r²SCAN gives BaAg2SnSe2STe (P1) (remark: doubtful: it includes the strain energy of another functional's geometry) an energy of mixing from BaAg2SnSe3Te and BaAg2SnS3Te in the P1 structure of 3.145 meV/atom.